Calculated properties

Ag2Te2S in P-1 by HSE03 -> density of states within about 0.4 eV of the Fermi level 0.362 states/eV per atom